Calculated properties

LDA + Kubo-Greenwood on PBEsol geometries gives random substitution of aluminum by silver in AlNi (Pm-3m) (11.8 defects per 100 lattice sites, i.e. 24% of the Al sublattice, static lattice, directionally averaged) a residual electrical resistivity of 16.1 μΩ-cm and a concentration-normalised residual resistivity of the defects of 1.4 μΩ cm per % of sites.

transition-state theory on rev-vdW-DF2//r2SCAN+rVV10 gives the etch step *Al + *OH + HF(g) → *Al-F + H2O(g) (HF turning OH into H2O; once the site has reacted with 1 HF) on clean alpha-Al2O3 (1-102) (cell area 1.22 nm²) (remark: not checked against measurements; a lower path may exist; the products lie above the transition state) a log10 of the reaction rate per free site in s⁻¹ from the gas phase at 1 Torr and 600 °C of 4.5, a log10 k (k in s⁻¹, reaction from the adsorbed state, 25 °C) of -3.2, a log10 k (k in s⁻¹, reaction from the adsorbed state, 250 °C) of 3.9 and a log10 k (k in s⁻¹, reaction from the adsorbed state, 600 °C) of 7.7.

DD-PBE0 on HSE06 geometries predicts that an O interstitial adjacent to Hf-site Sn in monoclinic HfO2 (charge -1, spin 1/2, about C1 symmetry, nucleus: Sn with 7 O at 2.03 to 2.29 Å, part of the defect, 3.62 Å from the atom with the most spin) (remark: this charge is never the stable one) has a local spin population from Voronoi analysis of 0.000 electrons.

ωB97X-D3(BJ) (ωB97X-V for some structures) predicts that the ligand-exchange pathway from WH3(O)F + SiH4 to WH4(O) + SiH3F in the gas phase has an entropy of activation at 298 K with respect to the free reactants (singlet channel, 1 bar standard state) of -146.5 J/(mol K) and a ΔZPVE from the separated reactants to the singlet TS of 8.2 kJ mol⁻¹.

PBEsol on rescaled r2SCAN geometries gives N trapped at a vacancy of Ti in TiSi2 (Cmcm) (N next to 3 Si and 1 Ti, including the vacancy's formation, N taken from NH3 with release of H2, removed Ti referred to the pure element) (remark: not checked against measurements) a heat of solution without zero-point correction of 4.22 eV and a ZPE-corrected solution energy (ZPE from r2SCAN) of 3.82 eV.

optB88-vdW//rev-vdW-DF2 gives Al(C2H5)3Cl* → Al(C2H5)3* + Cl* on Al/Cu-terminated η2-CuAl(001) (axes b < c < a) (remark: this method puts whole depositions too far uphill) a surface reaction energy ΔE, each adsorbate in its own cell of -0.12 eV.

DD-PBE0 on HSE06 geometries predicts that a vacancy of In next to interstitial H in zinc-blende InP (F-43m) (charge -1, spin 1/2, about Cs symmetry, nucleus: P with 3 In at 2.56 Å, with the most spin) has a local spin population from Voronoi analysis of 0.674 electrons.

DFT-r2SCAN gives B substituting for Si at the Si core of a 30° Shockley partial in SiC (F-43m) (Burgers vector 1/6⟨112⟩, line along ⟨110⟩, glide plane (111), core structure: glide set, with its core atoms paired along the line, one defect per 12.3 Å of line) a dNN(B) at the dislocation core, q = +1 of 1.61 Å, a Löwdin Q(B), core site, charge state +1 of 0.19 e, a lowest-energy site to core center distance (q = +1) of 0.6 Å and an excess Voronoi volume of its most stable site in the clean dislocation core, for charge state +1 of 11.1 %.

DFT-r2SCAN gives the 10 O atoms (those within 4 Å of the defect) at interstitial H (charge -1; as H on metal; nearest metals In at 1.9 Å, Zn at 2.0 Å, In at 2.2 Å, In at 3.2 Å and In at 3.2 Å) in amorphous In-Zn oxide (In:Zn = 1:2) (remark: not checked against measurements; a learned potential made the glass; usually not the lowest form at this charge; without the cell's charged background, about 0.2 eV higher per unit of positive charge) an average defect-induced change in the initial-state O 1s binding energy of the same atoms of -0.13 eV.

DFT-r2SCAN gives an O atom (bonded to 4 Zn; 2.71 Å from the defect) at an O vacancy holding one H (charge -1; as H on metal; the missing O was bonded to 1 Ga and 2 Zn; nearest metals Ga at 1.5 Å, Zn at 1.5 Å, Zn at 1.9 Å, Zn at 3.1 Å and Zn at 3.2 Å) in amorphous oxide of Ga and Zn in the atomic ratio 1:5 (remark: such values missed their lab check; a learned potential made the glass; it may ionize in a larger cell; metals trap two of the electrons, and in HSE06 such forms are almost never as stable as charge +1) a C_Q (e²qQ/h) of ¹⁷O of -1.60 MHz and an EFG asymmetry parameter η of 0.09.

RPBE//r2SCAN+rVV10 predicts that the reaction Ga(NH2)3* → Ga vacancy + Ga(NH2)3(g) at a top Ga atom (originally bonded to 5 F) on GaF3(01-12) at its fivefold site (2.01 nm² cell) (remark: not checked against measurements) has a desorption energy of the volatile etch product of 3.22 eV.

DFT-r2SCAN predicts that an O atom (bonded to 1 In and 3 Ga at 1.87 to 2.44 Å) in amorphous oxide of In and Ga in the atomic ratio 2:1 (melt-quench model no. 7, without defects) (remark: such values missed their lab check; a learned potential made the glass) has a C_Q (e²qQ/h) of ¹⁷O of 2.39 MHz and an EFG asymmetry parameter η of 0.40.

HSE06 (relaxed in HSE06) predicts that interstitial hydrogen in amorphous indium silicon oxide (In:Si = 5:1) (averaged over samples) (remark: a learned potential made the glass; the activation energy is too high, to judge by measurements on In-Ga-Zn oxides) has a long-range migration enthalpy Em from the ground-state site, q = +1 of 1.38 eV.

r2SCAN+rVV10 gives the reaction N-H* + Ti(C5Me5)(OMe)3 → N-Ti(C5Me5)(OMe)2* + MeOH (first ligand exchange) on β-Si3N4(0001) surface with 6.0 NH2/nm² and 6.0 NH/nm² (cell area 1.50 nm²) a zero-point correction to the barrier height measured from the adsorbed reactants of -0.09 eV, a vibrational zero-point contribution to the saddle-point energy relative to the reactants at infinite separation of -0.08 eV, a zero-point energy correction to the adsorption energy before reaction of 0.01 eV and a ZPE contribution to ΔE_rxn (separated products relative to separated reactants) of -0.05 eV.

HSE06 at r2SCAN's lattice gives Si on Ga's site next to a vacancy of Ga in zinc-blende GaP (F-43m) (charge 0, Cs symmetry, local vibrational mode: the 3rd highest of 4) (remark: the ground state's spin is unsure) a harmonic mode frequency ω (64-site supercell, Brillouin zone sampled at one point) of 450 cm⁻¹.

DFT-HSE06 gives Al-site Mg adjacent to Al-site Mg in wurtzite AlN (charge -1, spin 1/2, about Cs symmetry, nucleus: Al with 4 N at 1.85 to 1.90 Å, 2.95 Å from the atom with the most spin) (remark: the isotropic part lacks core polarization) a ²⁷Al Fermi contact coupling A_iso of 3.29 MHz and a ²⁷Al anisotropic hyperfine constant b (A∥ = a + 2b) of 0.38 MHz.

B3LYP-D4/C-PCM with no outer waters gives aqueous [Ce(CH3O3S)(H2O)8]²⁺ (tricapped trigonal prismatic, doublet, ligand bound by 1 sulfuryl O; ligand, in any protonation state: methanesulfonate) an oxygen–hydrogen bond length for the most positive hydrogen of 0.971 Å, a ZPE correction of 637.6 kJ mol⁻¹ and a coordination number of the Ce center of 9.

HISS predicts that O on N's site with added H near the interface of Si3N4 on the polar faces of Al0.25Ga0.75N (4.1 Å into the Al0.25Ga0.75N from interface 1, the metal face, (0001), of Al0.25Ga0.75N against Si3N4) (remark: one site in one model; the passivant doesn't stay bonded at the defect; its depth differs with its charge; the same calculation in HSE06 missed its lab check) has a Fermi level position above the Al0.25Ga0.75N VBM where the stable charge state changes between +2 and 0 of 2.58 eV.

harmonic transition-state theory on optB88-vdW//rev-vdW-DF2 gives CH3NCH2CH(CH3)O* → CH3CHCH2NCH3* + O* on Al/Cu-terminated θ-CuAl2(101) (remark: the same calculation in rev-vdW-DF2 missed its lab check on barriers; the surface itself rearranges) a log10 kb (s⁻¹ per site, unit coverages) at 300 °C of -0.8.

rev-vdW-DF2 gives AlH2(iPr-amd) adsorbed on Co(0001) (iPr-amd: N,N'-diisopropylacetamidinate) (remark: this method missed its lab check on binding energies) a ΔG_ads (harmonic approximation, 300 °C, 10 Pa) of -0.32 eV and a ΔG_ads (harmonic approximation, 400 °C, 10 Pa) of -0.01 eV.

r2SCAN on HSE06 geometries gives Ti-site Mg adjacent to O-site F in rutile TiO2 (P42/mnm) (charge 0, spin 1/2, about C1 symmetry, nucleus: O with 1 Mg at 2.06 Å and 2 Ti at 2.06 to 2.11 Å, with the most spin) (remark: this charge is never the stable one; in a test radical the isotropic part was over 25% off the all-electron value) a ¹⁷O isotropic hyperfine coupling constant of -95.2 MHz and a ¹⁷O anisotropic hfi parameter (A∥ − a)/2 of -119 MHz.

HSE06 ΔSCF on r2SCAN+rVV10 geometries gives a C atom (bonded to 3 H and Si; C-Si 1.88 Å) of intact adsorbed SiMe2(NMe2)2 on clean β-Ga2O3(010) slab (θ = 0.73 nm⁻²) (remark: its lab check passed, but had no case like this; the surface is metastable, as it has a lower form; at best metastable, as a reacted form is lower) a C 1s binding energy (referenced to the vacuum level of the adsorbate-free surface, calibrated to one measured line) of 291.13 eV.

RPBE + harmonic transition-state theory on rescaled r2SCAN geometries and vibrations predicts that P_i diffusion in AlTiN2 (I41/amd) (in its stable configuration P displaces N and occupies its site, in the direction of fastest diffusion, which lies in the (001) plane) (remark: not checked against measurements; the small cell strains the interstitial, raising its energy; the small cell strains the saddle, raising its energy; one saddle of the network is mostly a move of host atoms, with an assumed prefactor; most of the impurity would be trapped at vacancies, so a measured diffusivity would be lower) has a base-10 logarithm of the diffusivity D (m²/s) at 100 °C of -31.5, a base-10 logarithm of the diffusivity D (m²/s) at 400 °C of -20.4, a base-10 logarithm of the diffusivity D (m²/s) at 800 °C of -15.4, a diffusion Ea (local Arrhenius slope, 400 °C) of 1.83 eV and a log10 of the diffusion pre-exponential factor D0 (m²/s) at 400 °C of -6.8.

rev-vdW-DF2 gives MoO2Cl2 adsorbed on Si-terminated Mo3Si(110) precovered with 7.4 Cl per nm² (supercell area of 1.35 nm²) (remark: the layer rearranges into a higher form than its reference, and a lower one may exist) a longest Mo–Cl bond in the adsorbed species of 2.56 Å and a longest Mo–O bond in the adsorbed species of 2.08 Å.

HSE06 on r2SCAN geometries gives an In atom (bonded to 6 O; 3.70 Å from the defect) at an O vacancy (charge 0; the missing O was bonded to 1 In, 1 Ga and 1 Zn; nearest metals In at 1.8 Å, Ga at 2.5 Å, Zn at 2.6 Å, Zn at 2.7 Å and In at 3.3 Å) in amorphous In-Ga-Zn oxide (In:Ga:Zn = 3:2:1) (remark: such values missed their lab check, which had only other elements; a learned potential made the glass; it may ionize in a larger cell) a quadrupole coupling constant C_Q of ¹¹⁵In of -62 MHz.

r2SCAN+rVV10 gives interstitial hydrogen near the interface between amorphous HfO2 and monolayer WS2 (6.0 Å into the amorphous HfO2 from interface 1, bonded to 1 O at charge +1, bonded to 2 Hf at charge -1, Fermi level at the VBM of monolayer WS2, against H2 molecules) (remark: one site in one model; not checked against measurements) an E_form(q = 0) of 2.10 eV and an E_form(q = -1) of 3.10 eV.

rev-vdW-DF2 predicts that adsorbed CoCl2 reacting with adsorbed H to give adsorbed CoCl plus adsorbed HCl on the Si-terminated (111) surface of CoSi2 precovered with 10.8 H per nm² (supercell area of 1.12 nm²) (remark: this method missed its lab check on clean surfaces' barriers; the layer rearranges into a higher form than its reference, and a lower one may exist; the barrier may be too low, as DFT didn't follow the whole path) has an activation energy Ea (reference: reactants adsorbed separately) of 1.45 eV and a reverse activation energy relative to the separately adsorbed products of 0.54 eV.

DFT-r2SCAN predicts that Al/H co-substituted polar orthorhombic Hf0.5Zr0.5O2, Al at 3.12% of the cation sublattice and H at 1.56% of the anion sublattice (0 GPa, one Zr16Hf15AlO63H quasirandom supercell, spatially uniform +P to −P switching, tetragonal pathway) (remark: the same calculation in r2SCAN+rVV10 missed its lab check; real films switch at far lower fields) has an ideal coercive field from the steepest point of the switching energy profile, forward of 13.3 MV/cm and an intrinsic switching field from the maximum slope of the energy path, backward of 9.6 MV/cm.

harmonic transition-state theory on rev-vdW-DF2 gives cleavage of hydrogen from surface-bound COH, with CO and H both staying adsorbed, on Ni2Al3(10-11) terminated by aluminum (remark: this method missed its lab check on barriers) a log10(k1/s⁻¹), forward step, T = 200 °C of 0.3, a log10(k1/s⁻¹), forward step, T = 300 °C of 2.4, a log10(k1/s⁻¹), forward step, T = 400 °C of 3.8 and a log10 kb (s⁻¹ per site, unit coverages) at 300 °C of -3.3.

DFT-r2SCAN predicts that interstitial hydrogen in amorphous indium tin oxide (In:Sn = 5:1) (q = -1, hydroxyl site: O coordinated by In (2.19 Å), In (2.23 Å), In (2.38 Å), next O 1.72 Å away from H) (remark: a learned potential made the glass; this method's wavenumbers just missed their lab check) has an O-H stretching mode frequency (harmonic) of 3215 cm⁻¹, a r(O–H) of 0.988 Å and a Bader charge on H of 0.62 e.

DFT-r2SCAN gives an O atom (bonded to 1 In and 3 Zn; 3.83 Å from the defect) at interstitial H (charge +1; as a hydroxyl; nearest metals Zn at 2.4 Å, In at 2.5 Å, Zn at 2.5 Å, In at 2.9 Å and Zn at 3.1 Å) in amorphous oxide of In and Zn in the atomic ratio 2:1 (remark: not checked against measurements; a learned potential made the glass; without the cell's charged background, about 0.2 eV higher per unit of positive charge; with the core hole its sign may differ) an initial-state O 1s binding energy relative to the average for oxygen in the defect-free film of -0.17 eV and an initial-state ΔBE(O 1s) vs. the same atom without the defect of 0.27 eV.

r2SCAN+rVV10//rev-vdW-DF2 gives the reaction Ir(MeCp)(cod)* → Ir(cod)* + (MeCp)* on Ir(211) precovered with 5.5 H per nm² (1.82 nm² cell, cod: 1,5-cyclooctadiene) (remark: the same calculation in rev-vdW-DF2 missed its lab check on clean surfaces' barriers; an adsorbate's ring lies on the surface, and has nearly left its metal; the top lies below the separated reactants or products) a barrier height from the adsorbed reactant to the transition state of -0.01 eV.